According to r2SCAN meta-GGA, a Ga atom (neighbours O at 1.81, 1.84, 1.86 and 1.94 Å; nearest metal Ga at 3.06 Å; 3.1 Å from the defect) at an O vacancy (charge +1; the missing O was bonded to 2 Ga and 2 Zn; nearest metals Ga at 2.0 Å, Ga at 2.1 Å, Zn at 2.5 Å, Zn at 2.7 Å and Ga at 3.1 Å) in amorphous gallium zinc oxide with an atomic Ga:Zn ratio of 5:1 (remark: not checked against measurements; a learned potential made the glass; this method's Ga and In couplings were 30 to 70% too small in two measured radicals; the isotropic part lacks core polarization; this form is never the stable one in HSE06) has an isotropic ⁶⁹Ga hyperfine coupling of 139 MHz, a principal ⁶⁹Ga hyperfine value (smallest in size) of 137 MHz, a principal ⁶⁹Ga hyperfine value (middle in size) of 137 MHz and a principal ⁶⁹Ga hyperfine value (largest in size) of 145 MHz.
At the r2SCAN meta-GGA level, a Ga atom (neighbours O at 1.86, 1.87 and 1.87 Å; H at 1.53 Å; nearest metal Ga at 2.95 Å; 1.53 Å from the defect) at an O vacancy holding one H (charge 0; as H on metal; the missing O was bonded to 3 Ga; nearest metals Ga at 1.8 Å, Ga at 2.0 Å, Ga at 2.1 Å, Ga at 3.2 Å and Ga at 3.4 Å) in Ga2O3 in the amorphous phase (remark: not checked against measurements; a learned potential made the glass; this method's Ga and In couplings were 30 to 70% too small in two measured radicals; the isotropic part lacks core polarization; this form is never the stable one in HSE06) shows an isotropic ⁶⁹Ga hyperfine coupling of 220 MHz, a principal ⁶⁹Ga hyperfine value (smallest in size) of 208 MHz, a principal ⁶⁹Ga hyperfine value (middle in size) of 209 MHz and a principal ⁶⁹Ga hyperfine value (largest in size) of 244 MHz.
At the r2SCAN meta-GGA level, a Ga atom (neighbours O at 1.81, 1.82 and 1.85 Å; nearest metal Zn at 3.15 Å; 1.86 Å from the defect) with the most spin in its sphere at an O vacancy (charge +1; the missing O was bonded to 1 In, 1 Ga and 1 Zn; nearest metals Ga at 1.9 Å, In at 2.1 Å, Zn at 2.7 Å, Zn at 2.8 Å and Zn at 3.4 Å) in low-density amorphous InGaZnO4 (5.53 g/cm³) (remark: not checked against measurements; a learned potential made the glass; it may ionize in a larger cell; this method's Ga and In couplings were 30 to 70% too small in two measured radicals; the isotropic part lacks core polarization; this form is never the stable one in HSE06) shows an isotropic ⁶⁹Ga hyperfine coupling of 1020 MHz, a principal ⁶⁹Ga hyperfine value (smallest in size) of 974 MHz, a principal ⁶⁹Ga hyperfine value (middle in size) of 977 MHz and a principal ⁶⁹Ga hyperfine value (largest in size) of 1110 MHz.